Computed values

crystal	symmetry	system	method	remark	result
the Σ3 (11 11 -7)/(-1 -1 17)[1-10] asymmetric tilt grain boundary in fcc Cu	-	-	r2SCAN	not checked against measurements	W_sep (to plain, relaxed crystal faces) 2.86 J m⁻²; ideal work of cleavage of the bulk crystal on the GB planes 3.50 J m⁻²
hafnium zirconate (HfZrO4)	Pc, no. 7	C_O-V_O complex, polar orthorhombic phase, Hf and Zr in alternate (001) planes, charge +3, spin 1/2, on the O site with 1 Hf and 2 Zr at a mean 2.11 Å and the O site with 2 Hf and 1 Zr at a mean 2.11 Å, about C1 symmetry, nucleus: Zr with 7 O at 2.09 to 2.29 Å, 3.18 Å from the atom with the most spin	r²SCAN on HSE06 geometries	the isotropic part is numerically unsure by about 3 MHz; the isotropic part lacks core polarization; in a test radical the isotropic part was over 25% off the all-electron value	isotropic ⁹¹Zr HFCC -20.8 MHz
gold dialuminide (AuAl2)	Fm-3m, no. 225	one N atom captured by the Al monovacancy	RPBE on rescaled r²SCAN geometries	not checked against measurements	common logarithm of the vacancy content per matrix atom that puts half of the N in N–vacancy complexes at 100 °C -16.9; common logarithm of the vacancy content per matrix atom that puts half of the N in N–vacancy complexes at 400 °C -9.2; common logarithm of the vacancy content per matrix atom that puts half of the N in N–vacancy complexes at 800 °C -5.6
one H atom on free-standing monolayer h-BN with a four-atom hole (one N and its three neighbours) whose 6 rim atoms are replaced by O	-	at the transition state for passing through	RPBE-D3(0) on r²SCAN+rVV10 geometries	-	net spin magnetisation 1 Bohr magnetons
a-HfO2 slab with 6.7 surface OH per nm²	-	reaction [CH3O3S]* + HfCl4 → Cl* + [CH3O3S]HfCl3* at a full inhibitor layer of methanesulfonic acid (bound by MeSO3H + OH* → CH3SO3* + H2O; 4.2 per nm²), less one molecule per cell,, cell footprint 1.19 nm², gas pressure set to 10 Pa	transition-state theory on ωB97M-V//r²SCAN+rVV10	not checked against measurements; one patch of a glass that a learned potential made; other bonds change too; the product can fall back, so it assumes a further step that takes 1 s; the reference layer relaxed to a lower form; with estimated vibrations	log10 of the site-normalized net reaction rate in s⁻¹ at 150 °C, with competing channels neglected -5.0; log10 of the site-normalized net reaction rate in s⁻¹ at 250 °C, with competing channels neglected -4.6; log10 of the site-normalized net reaction rate in s⁻¹ at 350 °C, with competing channels neglected -5.9
fluorine-terminated (0001) surface of α-quartz SiO2 (9.7 F atoms per nm²)	-	etch step (*O)SiF3 + HF(g) + HF(g) → *OH + HF(g) + SiF4(g) (HF breaking the last Si-O back bond, with a second HF as the proton's relay; once the site has reacted with 1 HF), cell area 1.44 nm²	r²SCAN+rVV10	not checked against measurements; a lower adsorbed state, with the proton already passed, may exist	coadsorption energy E_coads of both reactant molecules (negative = bound) -0.69 eV
α-calcium difluoride	-	Li_Ca	G0W0 from r²SCAN + r²SCAN relaxation energies	the host's gap may be too narrow; the carriers probably lie mostly on the host's atoms; not converged with the cell's size; not checked against measurements	acceptor level (0/-) above Ev 1.40 eV
isolated system of one neutral calcium atom and one neutral cadmium atom	-	lowest state identified, atoms colliding head-on, vs. initial relative kinetic energy	scalar-relativistic CCSD(T)	not checked against measurements	minimum approach distance at an energy of 1 eV 2.623 Å; minimum approach distance at an energy of 3 eV 2.239 Å; minimum approach distance at an energy of 10 eV 1.780 Å; minimum approach distance at an energy of 30 eV 1.420 Å; minimum approach distance at an energy of 100 eV 1.087 Å; minimum approach distance at an energy of 300 eV 0.827 Å
t-phase Hf0.5Zr0.5O2 (space group P42/nmc) with 6.25 cation% Ca and 6.25 cation% W	-	σ = 0, single SQS configuration, Hf14Zr14Ca2W2O64	r²SCAN+rVV10	the tetragonal cell is distorted, and is tetragonal only on average	cell volume normalised by the number of cation sites 33.81 Å³
gas-phase dissociative electron attachment e⁻ + CF3COMe → CF3C(O)CH2⁻ + H	-	parent molecule: 1,1,1-trifluoroacetone	CCSD(T)//ωB97X-D3(BJ)	not checked against measurements	thermodynamic threshold energy at 0 K 1.51 eV
amorphous InGaZnO4 (a-InGaZnO4)	-	O atom (bonded to 2 Ga and 2 Zn at 1.87 to 2.24 Å), quenched structure 6, no defects	r2SCAN	such values missed their lab check; a learned potential made the glass	C_Q(¹⁷O) -2.93 MHz; quadrupole asymmetry parameter η 0.28
otherwise H-covered 4H-SiC(000-1)	-	reaction C2H4(g) → C2H4* (addition to dangling bonds; one C atom bonds to each site) at two neighbouring top atoms (bare C and bare C), 0.98 nm² cell	r²SCAN+rVV10	its electronic state is in doubt	zero-point vibrational energy (ZPVE) correction to the TS energy, relative to the separated reactants 0.05 eV
adsorbate-free W (110) facet	-	C atom (in C2H5; bonded to 3 H and C, and to W of the surface; one of 2 alike) of reacted AlEt3 (split into C2H5Al (on W) and 2 × C2H5 (on W)), 0.88 nm⁻² coverage	RPBE ΔSCF on r²SCAN+rVV10 geometries	not checked against measurements; other products may be lower	core-level C 1s binding-energy shift (relative to C bonded to 3 H and C in gaseous AlEt3, after adding the adsorbate-free surface's work function) -0.30 eV
reaction [Ga(OH)3–NH2]⁻(aq) + H3PO4(aq) (Ga–N cleavage, cluster model of GaN in alkali)	-	pathway with the entering group first bound to the metal, at 1 M etchant with 3 more explicit waters	ωB97M-V/SMD//B3LYP-D4	this method missed its lab check; the metal has fewer neighbors than in many solids, so may react far more easily than its film; the metal may hold too few waters; ωB97M-V's barriers on metals are below measured ones	gas-phase electronic energy component of the Gibbs free energy of activation at 25 °C -6.3 kJ/mol; solvation part of ΔG_act (continuum model, T = 25 °C) 44.8 kJ/mol; ΔZPVE term in ΔG‡ (25 °C) -6.0 kJ/mol; thermal enthalpy component of the free energy barrier at 25 °C -0.9 kJ/mol; entropic contribution (−TΔS‡) to the Gibbs free energy of activation at 25 °C 1.9 kJ/mol
bare β-Si3N4(10-10) slab	-	etch step HCl(g) → Cl (on 1 Si) + H (on 1 N) (HCl splitting its H-Cl bond, starting over Si and N), cell area 1.32 nm²	r²SCAN+rVV10	charges from the smooth valence density	total Bader charge Q of the gas-derived atoms in the TS structure 0.01 e; Σq_Bader (gas-derived atoms, products adsorbed) -0.27 e
third transition state for Si–O bond cleavage in Si(OH)2F-OSi(OH)3 (SiO2 cluster model) by H3PO4 in water	-	3 further explicit waters, etchant at 1 mol/L, associative path; at this point: Si-O breaks	B3LYP-D4/C-PCM	-	silicon–oxygen separation along the bond to the leaving group 2.288 Å; imaginary frequency (absolute value) 104 cm^-1
an O vacancy near the interface of amorphous SiO2 on amorphous InGaZnO4 (model 2)	-	1.2 Å into the amorphous InGaZnO4 from interface 1, at a site bonded to 1 In + 2 Zn	HSE06	one site in one model; a metastable level; the glass itself may hold the carrier; this method missed its lab check	+1/0 trap level above the valence band edge of amorphous InGaZnO4 2.13 eV; EC − Et (+1/0, a-InGaZnO4) 0.50 eV; +1/0 trap level above the valence band edge of amorphous SiO2 3.59 eV; EC − Et (+1/0, a-SiO2) 3.88 eV
amorphous In-Ga-Zn oxide (In:Ga:Zn = 2:1:3)	-	Zn atom (bonded to 5 O; 3.39 Å from the defect) at interstitial H (charge -1; as a hydroxyl; nearest metals Zn at 2.5 Å, Zn at 2.6 Å, In at 2.7 Å, In at 2.9 Å and Zn at 2.9 Å)	LAK on r²SCAN geometries	such values missed their lab check; a learned potential made the glass; it may ionize in a larger cell; metals trap two of the electrons, and in HSE06 such forms are almost never as stable as charge +1	C_Q (e²qQ/h) of ⁶⁷Zn -28.1 MHz
Si4O5N2 on Si(001)	-	Si atom (bonded to 1 H at 1.67 Å and 4 Si at 2.35 to 2.54 Å; bonded to the added H; 8.8 Å into the Si from the interface) at interstitial H (charge -1; 7.9 Å into the Si from the interface) in a stack	r²SCAN ΔSCF on HSE06 geometries	atoms' shifts narrowly missed their lab check; one small model of the interface; the frozen core made Si's shifts 12% too large in test molecules	Si 2p BE shift vs. the same atom without the defect -0.49 eV
dissociation of adsorbed SiHOC(CH3)(CHC(CH3)(O)) into adsorbed SiOC(CH3)(CHC(CH3)(O)) and an adsorbed H atom on the (111) surface of Ni	-	-	rev-vdW-DF2	this method missed its lab check	activation energy from the adsorbed reactant 0.44 eV
anatase TiO2 with 2 Al for Ti and 1 O vacancy in 16 formula units	-	one quasi-random cell, stress-free, space group P1, the ideal anatase cell's axes a ≤ b	r²SCAN+rVV10	not checked against measurements	lattice parameter along the a axis 3.739 Å; lattice parameter b 3.772 Å; cell parameter along the c axis 9.539 Å; cell volume divided by the number of formula units 33.63 Å³; maximum deviation of the cell angles from 90° 0.3 °
germanium-I	-	Bi_Ge, q = +1	PBEsol	-	Bi-Ge bond length (4 nearest Ge atoms) 2.70 Å
a-InGaZnO (In:Ga:Zn = 5:1:6)	-	O atom (bonded to 1 In and 3 Zn; 3.23 Å from the defect) at interstitial H (charge +1; as a hydroxyl; nearest metals Zn at 2.2 Å, Zn at 2.3 Å, Zn at 2.4 Å, In at 2.8 Å and In at 2.9 Å)	r2SCAN	not checked against measurements; a learned potential made the glass; without the cell's charged background, about 0.2 eV higher per unit of positive charge; with the core hole its sign may differ	initial-state oxygen 1s core-electron binding energy minus its mean value in the film without defects 0.25 eV; change in the atom's initial-state O 1s binding energy on introducing the defect 0.17 eV
Ge–H bond oxidation in Ge(GeH3)2F-H (germanium cluster model) by aqueous H2O2	-	microsolvated by 3 additional H2O, c(etchant) = 1 mol/L, oxidation in multiple steps	B3LYP-D4/C-PCM	this method missed its lab check; ωB97M-V's barriers for Ge and SiGe are far above those from measured etch rates	Gibbs free energy at 25 °C of the upper point relative to the lower point (points taken from the ωB97M-V barrier) 131.6 kJ/mol